First-principles data

| crystal | space group | system | observed | theory | surface energy [J/m2] |
|---|---|---|---|---|---|
| Y<sub>2</sub>ScInN<sub>4</sub> | R-3m | (11-20) surface, 8.3 Å film | - | PET-OMAD-S (machine-learned potential) | 2.21 |
| anatase TiO<sub>2</sub> | I4<sub>1</sub>/amd | (1 0 0) surface, 5.7 Å film | TiO2 (anatase, I41/amd): mean surface energy = 0.74 J/m² (anhydrous surface) | Buckingham (force field) | 1.64 |
| Pb2SSe | P3m1 | (11-20) surface, 7.6 Å film | - | DFT-PBEsol | 0.14 |
| corundum-type Ga<sub>2</sub>O<sub>3</sub> | - | (0001) surface, 6.7 Å film | - | PET-OMat-S (machine-learned potential) | 0.84 |
| HfTiN | Pmn2<sub>1</sub> | (1 0 0) surface, 7.9 Å film | - | DFT-PBE | 2.39 |
| Cd<sub>2</sub>SSe | P4/mmm | (1 1 0) surface, 8.3 Å film | - | PET-OMAD-S (machine-learned potential) | 0.32 |
| rutile RhO<sub>2</sub> | - | (1 0 0) surface, 6.7 Å film | - | DFT-PBEsol | 1.76 |
| hexagonal Gd<sub>2</sub>O<sub>3</sub> | - | (0001) surface, 5.8 Å film | - | DFT-PBEsol | 0.87 |